First-principles data

According to SevenNet-0 (machine-learned potential), neutral interstitial B in triclinic Ca4 Cu1 in P-1 (Cu-rich case, periodic cell with 30 atoms) has a formation energy of 0.67 eV.
At the optPBE-vdW level, a neutral Ta vacancy in monoclinic Ba2 O7 Ta2 in C2/m (33 atoms per supercell) shows a net spin moment of the cell of 1 μB and a largest spin moment on one atom of 0.361 μB.
At the r2SCAN+D3(BJ)-ATM level, neutral interstitial Li in trigonal Cu3 Fr1 S2 in P-3m1 (36-atom simulation cell, with respect to the elemental phases) (remark: doubtful: it includes the strain energy of another functional's geometry) shows a formation energy of 0.47 eV.
According to vdW-DF2, a two-dimensional (2D) nanosheet of trigonal Ni1 O8 Re2 in P-3m1 (thickness of 2 layers) has an electron affinity of 6.02 eV.